formula & case & theory & remark & result \\
\hline
clean (10$\bar{1}$0) surface of AlN & surface Al atom (bonded to 3 N, and to O of the adsorbate; level with the adsorbate-free surface's top heavy atom) beside intact adsorbed MoO2Cl2, coverage 1.08 per nm² & r²SCAN ΔSCF on r²SCAN+rVV10 geometries & its lab check passed, but had no case like this; partly dissociated, with a bond stretched by over 18%; at best metastable, as a reacted form is lower & core-level Al 2p3/2 binding-energy shift (relative to the substrate's own line) 0.31 eV; initial-state part of the Al 2p3/2 shift (relative to the substrate's own line) 0.13 eV; final-state (screening) part of the Al 2p3/2 shift (relative to the substrate's own line) 0.18 eV \\
a-Al$_{2}$O$_{3}$ functionalized with OH at 7.2 groups/nm² & Al atom (bonded to 2 C and Cl, and to O of the surface) of intact adsorbed AlMe2Cl, coverage 0.90 per nm² & PBEsol ΔSCF on r²SCAN+rVV10 geometries & its lab check passed, but had no case like this; one small patch, and a learned potential made the glass; the surface is metastable, as it has a lower form; a bond of the surface opens & core-level Al 2p3/2 binding-energy shift (relative to the substrate's own line) -0.62 eV \\
clean (110) surface of RuAl & surface Al atom (bonded to 6 Ru and 3 Al, and to Cl of the adsorbate; level with the adsorbate-free surface's top heavy atom; one of 2 alike) beside reacted GaCl3 (split into ClGa (on Ru) and 2 × Cl (on Al and Ru)), coverage 1.00 per nm² & RPBE ΔSCF on r²SCAN+rVV10 geometries & its lab check passed, but had no case like this; other products may be lower & core-level Al 2p3/2 binding-energy shift (relative to the substrate's own line) 0.63 eV \\
clean (110) surface of NiAl & surface Al atom (bonded to 6 Ni and 2 Al, and to F of the adsorbate; 0.2 Å above the adsorbate-free surface's top heavy atom) beside reacted CF3 (split into CF2 (on Ni) and F (on Al)), coverage 1.08 per nm² & r²SCAN ΔSCF on r²SCAN+rVV10 geometries & its lab check passed, but had no case like this; other products may be lower & core-level Al 2p3/2 binding-energy shift (relative to the substrate's own line) 0.37 eV; initial-state part of the Al 2p3/2 shift (relative to the substrate's own line) 0.22 eV; final-state (screening) part of the Al 2p3/2 shift (relative to the substrate's own line) 0.15 eV \\